- Ca2 Ge2 Pt1 (space group #12): r²SCAN volume 22 Å³/atom
- α-aluminium sulfide: r²SCAN volume 21 Å³/atom
- Sc5CoRh4 (space group P4/mmm): r²SCAN volume 16 Å³/atom
- Ba1 Br2 F2 Pb1 (space group #99): r²SCAN volume 24 Å³/atom